{"formula": "Ta3SiN4", "sg": "Pm-3m", "xc": "r2SCAN meta-GGA", "reflectance (450 nm) [%]": 63, "reflectance (550 nm) [%]": 70, "reflectance (633 nm) [%]": 73, "reflectance (650 nm) [%]": 73}
{"formula": "Tl2PaNpO6", "sg": "I4/mmm", "xc": "r2SCAN meta-GGA", "nearest neighbours (Np–O) [Å]": 2.10, "nearest neighbours (Pa–O) [Å]": 2.10, "nearest neighbours (Tl–O) [Å]": 3.07}
{"formula": "Sr2PdPt4Ge3", "sg": "#115", "xc": "r2SCAN meta-GGA", "interband ε2 (0.5 eV)": 80, "interband ε2 (0.75 eV)": 37, "interband ε2 (1 eV)": 23, "interband ε2 (1.25 eV)": 22, "interband ε2 (1.5 eV)": 19, "interband ε2 (2 eV)": 14}
{"formula": "Li6CrBr8", "sg": "#139", "xc": "r²SCAN with spin–orbit coupling", "magnetic anisotropy constant [MJ/m³]": 0.070, "magnetic anisotropy energy [meV per magnetic atom]": 0.14, "spin magnetisation [T]": 0.14}